r2SCAN with semicore states predicts that an O atom (bonded to 4 In at 2.08 to 2.50 Å) in a-InZnO (In:Zn = 5:1) (quenched sample no. 6, free of defects) (remark: such values missed their lab check; a learned potential made the glass) has a quadrupole coupling C_Q of ¹⁷O of 3.48 MHz.
r2SCAN predicts that an O vacancy near the interface of Al2O3/SiO2 on Si(001) (1.4 Å into the amorphous SiO2 from interface 4, the lower (001) face of Si against SiO2, at a site bonded to 2 Si) (remark: one site in one model; the same calculation in HSE06 missed its lab check) has an effective correlation energy U (charge 0) of 1.93 eV.